Calculated properties

GGA-PBEsol gives Fe2Pd9Bi (I4/mmm) (under 5 GPa pressure) (remark: not the ground state) a magnetic moment per atom of 0.7 Bohr magnetons per atom.